* Ba3Ag8 in Immm, Pd substituting for Ag (site 3 of 4), 12.5% Pd: PBEsol electronic density of states near the Fermi level (within about 0.4 eV) 0.379 states/eV per atom
* BaSF in C2/m, (100) surface, 5.9 Å film: vdW-DF3-opt1 electron affinity (EA) 1.70 eV
* Al4 Ge2 La3 in C2/m, no. 12, (010) facet, 6.5 Å thick layer: HSE06 electronic density of states near the Fermi level (within about 0.2 eV) 0.484 states/eV per atom
* Au2 C4 Ge1 Hf8 Si1 in Imm2, no. 44: LDA (VWN) electronic density of states near the Fermi level (within about 0.4 eV) 0.455 states/eV per atom
* Ni2AgSn in Ama2: PET-OMat-S (machine-learned potential) ΔEf 0.01 eV atom⁻¹
* Al1 Co3 Si5 in C2/c, no. 15: OFR2 electronic density of states near the Fermi level (within about 0.4 eV) 0.480 states/eV per atom
* Ca2 Sr1 Zn3 in P4/mmm, no. 123, (110) facet, 5.2 Å thick layer: HSE06 (remark: doubtful: it includes the strain energy of another functional's geometry) γ_surf 0.59 J m⁻²
* Ga1 In3 Se4 in Pmm2, no. 25, Hg_Ga center, 1 out of 4: TASK (remark: doubtful: the moment doesn't fit the electron count, so bands are partly filled on this k-mesh) net μ_spin per cell 0.555 Bohr magnetons, maximum atom-resolved spin moment 0.029 Bohr magnetons